Calculated properties

Compound	System	Method	Remark	Result
tungsten vacancy close to the a-HfO₂/ML-WSe₂ interface	3.2 Å into monolayer WSe₂ from interface 2, site bonded to 6 Se	TASK	one site in one model; one charge is only metastable; the carrier is trapped on other atoms nearby; not converged with the cell's size; the same calculation in HSE06 missed its lab check	ε(-3/-4) − E_VBM (monolayer WSe₂) 1.55 eV
near-interface V_O, amorphous Al₂O₃ on 1L WSe₂	4.9 Å deep in the a-Al₂O₃ layer measured from interface 2, bonded to 3 Al	r2SCAN+rVV10	one site in one model; a metastable level in HSE06; the same calculation in HSE06 missed its lab check	ε(+1/0) − E_VBM (monolayer WSe₂) 0.51 eV